First-principles data

Calculations on CaYCu₂Si₂ (No. 164) with DFT (r2SCAN) yield a nearest-neighbour bond length d(Cu–Si) of 2.34 Å, a nearest-neighbour bond length d(Y–Si) of 3.05 Å and a nearest-neighbour bond length d(Ca–Cu) of 3.15 Å.

With DFT (r2SCAN), we obtain for CaMg8Al4 (I4/mmm) a closest Al–Al contact distance of 2.82 Å, a nearest-neighbour bond length d(Mg–Al) of 2.88 Å, a closest Mg–Mg contact distance of 2.96 Å and a nearest-neighbour bond length d(Ca–Mg) of 3.49 Å.